First-principles data

the Bethe-Salpeter equation (on r²SCAN's bands, from G0W0's gap) predicts that cubic Al3Mg2O6 (I-43m) (gap: G0W0) has a calculated excitation energy of the lowest bright exciton (using the G0W0 quasiparticle gap) of 3.26 eV.

the Bethe-Salpeter equation (on r²SCAN's bands, from G0W0's gap) predicts that TiTe3O8 (Ia-3) (gap: G0W0) has a calculated excitation energy of the lowest bright exciton (using the G0W0 quasiparticle gap) of 4.13 eV.